DFT results

rhombohedral Sb1 Te1 Y2 [#166] by DFT (r2SCAN) → reflectance difference between polarizations at 800 nm 1 points